Calculated properties

formula & symmetry & case & functional & remark & result \\
\hline
HfO$_2$ & Pca2$_1$ & complex formed by aluminum on the hafnium site and fluorine on the oxygen site, charge -1, spin 1/2, on the O site with 3 Hf at a mean 2.10 Å, about C1 symmetry, nucleus: O with 4 Hf at 2.10 to 2.27 Å, 2.27 Å from the atom with the most spin & DD-PBE0 on HSE06 geometries & this charge is never the stable one; the electron may be partly the host's own & isotropic hyperfine parameter a for ¹⁷O -14.3 MHz; ¹⁷O anisotropic hfi parameter (A∥ − a)/2 -6.81 MHz; oxygen-17 quadrupole coupling constant (QCC) 1.10 MHz; net unpaired spin inside the atomic Voronoi polyhedron 0.093 electrons \\
an O vacancy near the interface of amorphous HfO2 on monolayer WS2 & - & 1.6 Å into the amorphous HfO2 from interface 2, total charge +1, reaction: H in the O vacancy → the vacancy + H on a nearby anion & r²SCAN+rVV10 & one path at one site in one model; may include a change elsewhere in the stack; only H's modes are counted; not checked against measurements & ZPE correction to the forward barrier (H) -0.060 eV; ZPE correction to the forward barrier (D) -0.042 eV; ZPVE correction to the reverse reaction barrier with H -0.174 eV; change in reverse barrier height due to zero-point energy, D case -0.123 eV; ΔE$_{ZPE}$ (reaction, H) 0.114 eV; change in reaction energy due to zero-point energy, deuterated 0.081 eV \\
Ru & Fm$\bar{3}$m & in shear on (001) along [100], other stresses relaxed & r2SCAN meta-GGA & - & length of the most stretched Ru–Ru bond at 0% shear strain 2.676 Å; length of the most stretched Ru–Ru bond at 1.4% shear strain 2.695 Å; length of the most stretched Ru–Ru bond at 3.5% shear strain 2.726 Å \\
4H-SiC & - & complex formed by fluorine on the carbon site and titanium on the silicon site, 4H polytype, charge +3, on the C site with 4 Si at 1.88 to 1.90 Å and the Si site with 4 C at 1.88 to 1.89 Å, atom: C with 3 Si at 1.88 to 1.89 Å and 1 Ti at 1.96 Å, 2.0 Å from the defect & HSE06 ΔSCF on r²SCAN geometries & such values missed their lab check & C 1s core-level shift relative to the same site in the perfect crystal 0.86 eV; C 1s binding energy minus its site-averaged value in the defect-free lattice 0.83 eV \\